An inhibitor layer of butanoic acid (bound by nPrCOOH → C4H7O2* + ½ H2) on bare Cu(111) (1.48 nm² cell) was studied in optB88-vdW//r2SCAN+rVV10 (remark: r2SCAN+rVV10 missed its lab check on layers' densities and losses), where its reaction energy per added molecule (from 0 to 0.7 per nm²) equals -0.78 eV, its reaction energy per added molecule (from 0.7 to 1.3 per nm²) equals -0.89 eV, its reaction energy per added molecule (from 1.3 to 2 per nm²) equals -0.86 eV, its reaction energy per added molecule (from 2 to 2.7 per nm²) equals -1.02 eV, its reaction energy per added molecule (from 2.7 to 3.4 per nm²) equals -1.01 eV and its reaction energy per added molecule (from 3.4 to 4 per nm²) equals -0.96 eV.